r2SCAN run on Pb2(SO4)F2 [C2/c] finished: calculated density = 6.98 g/cm^3, signed distance to the hull of all other phases (positive above) = -5 meV atom⁻¹, cohesive energy E_c = 4.33 eV atom⁻¹; vs experiment: density = 6.96 g/cm³ (grandreefite, single crystal, calculated from X-ray cell)
r2SCAN+rVV10 run on Ag2BaSiTe4 [I-42m] finished: formation enthalpy = -0.6 eV atom⁻¹